Computed values

Calculations on an O atom (bonded to 1 In, 1 Ga and 1 Zn; 3.43 Å from the defect) at interstitial H (charge -1; as a hydroxyl; nearest metals Zn at 2.5 Å, Zn at 2.6 Å, Ga at 2.7 Å, Zn at 2.8 Å and Ga at 3.2 Å) in amorphous InGaZnO4 (cooled at 3 K/ps) with LAK on r2SCAN geometries (remark: such values missed their lab check; a learned potential made the glass; metals trap two of the electrons, and in HSE06 such forms are almost never as stable as charge +1; includes a lasting rearrangement of the glass) yield a quadrupole coupling C_Q of ¹⁷O of 4.69 MHz.
Calculations on an O atom (bonded to 3 In; 3.03 Å from the defect) at an O vacancy holding one H (charge +1; as H on metal; the missing O was bonded to 1 In and 2 Ga; nearest metals Ga at 1.8 Å, Ga at 2.2 Å, In at 2.3 Å, In at 3.2 Å and Ga at 3.2 Å) in a-In-Ga-O (cation ratio In:Ga = 3:1) with r²SCAN (remark: such values missed their lab check; a learned potential made the glass) yield a quadrupole coupling C_Q of ¹⁷O of 5.78 MHz and a field-gradient asymmetry η of 0.47.
With LAK on r2SCAN geometries, we obtain for an O atom (bonded to 2 In and 2 Zn; 3.82 Å from the defect) at interstitial H (charge +1; as a hydroxyl; nearest metals Zn at 2.5 Å, Zn at 2.6 Å, Zn at 2.6 Å, Zn at 2.7 Å and Zn at 2.7 Å) in a-In-Zn-O (cation ratio In:Zn = 1:1) (remark: such values missed their lab check; a learned potential made the glass; the structure isn't a minimum in HSE06; includes a lasting rearrangement of the glass) a quadrupole coupling C_Q of ¹⁷O of -1.80 MHz.
Calculations on an O atom (bonded to 4 Ga at 1.87 to 2.24 Å) in Ga2O3 in the amorphous phase (sample 2, generated by quenching, no defect introduced) with r²SCAN (remark: such values missed their lab check; a learned potential made the glass) yield a quadrupole coupling C_Q of ¹⁷O of 2.88 MHz and a field-gradient asymmetry η of 0.71.
With HSE06 on r2SCAN geometries, we obtain for an O atom (bonded to 2 In and 1 Zn at 1.90 to 2.13 Å) in amorphous 2:1:1 indium-gallium-zinc oxide (sample 3, generated by quenching, no defect introduced) (remark: such values missed their lab check; a learned potential made the glass) a quadrupole coupling C_Q of ¹⁷O of 5.62 MHz.
With r2SCAN with semicore states, we obtain for an O atom (bonded to 2 In and 2 Zn at 2.01 to 2.19 Å) in a-In-Zn-O (cation ratio In:Zn = 2:1) (sample 1, generated by quenching, no defect introduced) (remark: such values missed their lab check; a learned potential made the glass) a quadrupole coupling C_Q of ¹⁷O of 4.15 MHz.
With HSE06 on r2SCAN geometries, we obtain for an O atom (bonded to 3 In and 1 Zn; 2.24 Å from the defect) at interstitial H (charge +1; as a hydroxyl; nearest metals Zn at 2.3 Å, Zn at 2.4 Å, Zn at 2.4 Å, In at 2.5 Å and Ga at 3.0 Å) in amorphous 4:2:3 indium-gallium-zinc oxide (remark: such values missed their lab check; a learned potential made the glass) a quadrupole coupling C_Q of ¹⁷O of 2.04 MHz.